Computed values

LaGe on 3C-SiC(001); r2SCAN with HSE06 band edges (remark: this method failed its lab check); electron barrier height 0.54 eV; hole barrier height 1.68 eV
palladium (111) on top of lanthanum oxyorthosilicate (1̄01) (X1 oxyorthosilicate structure); r2SCAN+rVV10 with HSE06 band edges; electron barrier height 3.44 eV
Pd on F-terminated diamond(111); r2SCAN with HSE06 band edges (remark: this method failed its lab check); electron barrier height 1.44 eV; hole barrier height 3.86 eV
Ru on CdTe(001); r2SCAN with HSE06 band edges (remark: this method failed a lab check: a barrier's change between two contacts on one III–V crystal; this method failed a lab check: a barrier's change between two nitrides or other such compounds on Si or Ge); electron barrier height 0.60 eV; hole barrier height 0.64 eV
erbium antimonide/AlGaSb₂ (001); r2SCAN with HSE06 band edges (remark: this method failed a lab check: a barrier's change between two contacts on one III–V crystal; this method failed a lab check: a barrier's change between two nitrides or other such compounds on Si or Ge; 4f levels left out); electron barrier height 0.83 eV; hole barrier height 0.02 eV
Ni2Si on Si(001), with segregated H; r2SCAN with HSE06 band edges (remark: this method failed its lab check); electron barrier height 0.55 eV; hole barrier height 0.57 eV
gold (001) on top of lithium phosphate (010) (lithiophosphate structure); r2SCAN+rVV10 with HSE06 band edges; electron barrier height 4.80 eV
RhSn₂/indium phosphide (110); r2SCAN with HSE06 band edges (remark: this method failed its lab check); electron barrier height 0.27 eV; hole barrier height 1.07 eV
zirconium/AlGaN₂ (101̄0); r2SCAN with HSE06 band edges (remark: this method failed its lab check); electron barrier height 1.73 eV; hole barrier height 2.46 eV
ruthenium (0001) on top of lithium tantalate (101̄0) (lithium niobate structure); r2SCAN+rVV10 with HSE06 band edges; electron barrier height 1.65 eV
Pmmn Cu3Al(001) on I41/a CaMoO4(101); r2SCAN+rVV10 with HSE06 band edges (remark: this method failed a lab check: a barrier's change between two metals on one substrate); electron barrier height 0.64 eV; hole barrier height 4.18 eV
AgScSe₂ (101̄0) (P3̄m1) with a silicon ditelluride (101̄0) (P3̄m1) overlayer; r2SCAN+rVV10 with HSE06 band edges (remark: this method failed a lab check: a barrier's change between two metals on one substrate); electron barrier height 0.47 eV; hole barrier height 0.88 eV
amorphous Hf0.6La0.4O1.8 on monolayer WSe2; r2SCAN with hybrid band edges (remark: a learned potential made the glass; this method failed its lab check); conduction band discontinuity (Hf₀.₆La₀.₄O₁.₈ relative to WSe₂) 2.407 eV; valence band discontinuity (barrier for holes) 1.665 eV
amorphous Si₀.₃Zr₀.₇O₂/single-layer tungsten diselenide stack; r2SCAN with hybrid band edges (remark: a learned potential made the glass; this method failed its lab check); conduction band discontinuity (Si0.3Zr0.7O2 relative to WSe2) 1.121 eV; valence band discontinuity (barrier for holes) 3.341 eV
germanium monosulfide (001) (Pnma) with a PdCu₃ (110) (Pm3̄m) overlayer; r2SCAN+rVV10 with HSE06 band edges (remark: this method failed a lab check: a barrier's change between two metals on one substrate); electron barrier height 0.97 eV; hole barrier height 0.72 eV
TaRuSb (100) (F4̄3m) with a diplatinum silicide (100) (I4/mmm) overlayer; r2SCAN+rVV10 with HSE06 band edges (remark: this method failed a lab check: a barrier's change between two metals on one substrate); electron barrier height 0.44 eV; hole barrier height 0.81 eV